First-principles data

Within GGA-PBEsol, FePtNi2 in P4/mmm is found to have a DOS within ~0.4 eV of E_F of 0.931 states/eV per atom, a spin polarisation near the Fermi level of -54.05 % and a highest spin moment of any atom of 3.036 Bohr magnetons.
Within r²SCAN-L, the neutral point defect Vac_Rh in RhV2C in P6_3/mmc (32-atom simulation cell) is found to have a DOS within ~0.4 eV of E_F of 0.794 states/eV per atom.
S substituting for Se (4-fold site) in Co4GaSe8 in I-4m2 (1 in 16) was studied in r²SCAN, where its DOS within ~0.4 eV of E_F equals 0.526 states/eV per atom.
The neutral point defect Zn_Zr (next to 3 Sc, 12 Zn and 1 Zr) in Zn8Zr3Sc in P3m1 (36-atom simulation cell) was studied in r²SCAN+D3(BJ), where its DOS within ~0.4 eV of E_F equals 0.725 states/eV per atom.
Within r²SCAN+D3(BJ)-ATM+SOC, In substituting for Hg in Cs2HgF5 in P4/mmm (1 in 4) is found to have a DOS within ~0.4 eV of E_F of 0.311 states/eV per atom.
A neutral Pt vacancy in VCo2Pt in R-3m (36-atom cell) was studied in r²SCAN (remark: doubtful), where its DOS within ~0.4 eV of E_F equals 0.688 states/eV per atom, its spin polarisation near the Fermi level equals -52.91 %, its total spin moment m_s of the cell equals 9.846 Bohr magnetons and its highest spin moment of any atom equals 1.931 Bohr magnetons.
Within DFT-LDA, Hf4NO in P21/c is found to have a DOS within ~0.4 eV of E_F of 0.484 states/eV per atom.
The point defect As_S (next to 2 Mo and 1 V) in a sheet of VMoS4 (site fraction 1/24) was studied in HSE, where its DOS within ~0.4 eV of E_F equals 0.254 states/eV per atom.
BiPtBa in P-6m2 was studied in GGA-PBEsol, where its DOS within ~0.4 eV of E_F equals 0.650 states/eV per atom.
Within GGA-PBEsol, a neutral Co vacancy (next to 4 Ag, 4 Co and 4 Cu) in IrCo3Ag3Cu in P-4m2 (32-atom cell) is found to have a DOS within ~0.4 eV of E_F of 1.057 states/eV per atom, a spin polarisation near the Fermi level of -62.55 %, a total spin moment m_s of the cell of 22.8 Bohr magnetons and a highest spin moment of any atom of 1.857 Bohr magnetons.
IrV11 in C2/m was studied in GGA-PBEsol (remark: doubtful: it relaxed to a cell whose proportions differ from the given one's by over 8%), where its DOS within ~0.4 eV of E_F equals 1.233 states/eV per atom.
ordered MoVS2.5Se1.5 in Pm was studied in vdW-DF2, where its DOS within ~0.4 eV of E_F equals 0.559 states/eV per atom.
Within optB88-vdW, the neutral point defect V_Al (next to 8 Al, 2 Mo and 2 Ti) in Al9MoWTi in Fmm2 (36-atom simulation cell) is found to have a DOS within ~0.4 eV of E_F of 0.276 states/eV per atom.
Zn4CaGe3 in P4/mmm was studied in r²SCAN+D3(BJ), where its DOS within ~0.4 eV of E_F equals 0.163 states/eV per atom.
Within v2-sregTM, the point defect Au_Pt in Ag3Pt in Pm-3m (site fraction 1/8) is found to have a DOS within ~0.4 eV of E_F of 0.282 states/eV per atom.
Within r²SCAN+SOC, ordered Ag5ZnAs0.5P0.5 in I4/mmm is found to have a DOS within ~0.4 eV of E_F of 0.302 states/eV per atom and an energy relative to the composition-weighted average of Ag5ZnP and Ag5ZnAs in their P4/mmm forms of 0.702 meV/atom.